DFT results

crystal	symmetry	method	magnetic moment [μB per atom]
NpGa2	I41/amd	r2SCAN	0.00
Rb2AuBi	Cmcm	r2SCAN+rVV10	0.00
orthorhombic Mn5RhIr2	Cmmm	r2SCAN	0.53
monoclinic MnRuBr6	C2	r2SCAN+U+rVV10	0.00